Calculated properties

| crystal | space group | system | theory | result |
|---|---|---|---|---|
| La₂Ir₂Ni | Immm, no. 71 | +4.5% (001) biaxial strain, out-of-plane dimension fixed | r2SCAN meta-GGA | ⟨d_NN⟩ 2.763 Å; minimum first-shell coordination distance d_min of Ni 2.630 Å; longest Ni–neighbour distance in the first coordination sphere 2.630 Å |
| NiPdAu₂In₈ | I4/mmm, no. 139 | cell parameters taken from NiPdAu₂Sn₈ | r2SCAN meta-GGA | ⟨d_NN⟩ 2.767 Å; average In-site bond length (10 nearest neighbors) 3.095 Å |
| WO₃ (tungstic oxide) | P4/nmm, no. 129 | -3.6% (100) biaxial strain, out-of-plane dimension fixed | HSE06 hybrid DFT | ⟨d_NN⟩ 1.791 Å; minimum first-shell coordination distance d_min of W 1.727 Å; longest W–neighbour distance in the first coordination sphere 1.856 Å |
| HfZnAl₂ | I4/mmm, no. 139 | cell parameters taken from TaZnAl₂ | r2SCAN meta-GGA | ⟨d_NN⟩ 2.694 Å; average Hf-site bond length (12 nearest neighbors) 2.813 Å |